crystal, case, theory, result
"Na-Y codoped zincblende ZnO with 8.33% and 8.33% of the cations replaced, respectively", "stress-free, one quasi-random Zn40Na4Y4O48 cell", r²SCAN+rVV10, mean Bader net atomic charge on zinc 1.27 e; mean Bader net atomic charge on yttrium 2.14 e; mean Bader net atomic charge on sodium 0.86 e; mean Bader net atomic charge on oxygen -1.31 e
layered hexagonal (held flat) ZnO with Be on 8.33% of the cation sites, "clamped to the wurtzite phase's (0001) plane at +1% biaxial strain, one quasi-random Zn44Be4O48 cell", r²SCAN+rVV10, mean Bader net atomic charge on zinc 1.31 e; mean Bader net atomic charge on beryllium 1.76 e; mean Bader net atomic charge on oxygen -1.34 e
rock salt Zn0.67Mg0.33O with S on 2.08% of the anion sites, "stress-free, one quasi-random Zn32Mg16O47S cell", r²SCAN+rVV10, mean Bader net atomic charge on zinc 1.31 e; mean Bader net atomic charge on magnesium 1.75 e; mean Bader net atomic charge on oxygen -1.47 e; mean Bader net atomic charge on sulfur -1.03 e
layered hexagonal (held flat) ZnO with Ca on 8.33% of the cation sites, "clamped to the wurtzite phase's (0001) plane at +2% biaxial strain, one quasi-random Zn44Ca4O48 cell", r²SCAN+rVV10, mean Bader net atomic charge on zinc 1.30 e; mean Bader net atomic charge on calcium 1.51 e; mean Bader net atomic charge on oxygen -1.32 e
wurtzite-type ZnS with calcium substituted on 4.17% of the cation sites, "stress-free, one quasi-random Zn46Ca2S48 cell", r²SCAN+rVV10, mean Bader net atomic charge on zinc 0.97 e; mean Bader net atomic charge on calcium 1.50 e; mean Bader net atomic charge on sulfur -0.99 e
"Li-Y co-doped h-BN-like ZnO (8.33% Li, 8.33% Y of cation sites), constrained to be planar", "stress-free, one quasi-random Zn40Li4Y4O48 cell", r²SCAN+rVV10, mean Bader net atomic charge on zinc 1.30 e; mean Bader net atomic charge on lithium 0.90 e; mean Bader net atomic charge on yttrium 2.15 e; mean Bader net atomic charge on oxygen -1.34 e